{"compound": "Sc2CoCuSn2", "space_group": "P3m1", "method": "r²SCAN", "highest magnetic moment on any atom [μ_B]": 1.53, "saturation magnetisation μ_0M_s [T]": 0.00, "absolute spin polarisation at the Fermi level [%]": 0.00, "energy gain of the FM state over the most stable alternative spin configuration [meV per magnetic atom]": -77}
{"compound": "Fe₄Pt₅Zn", "space_group": "C2/m", "method": "r²SCAN", "computed E_gap [eV]": 0.0}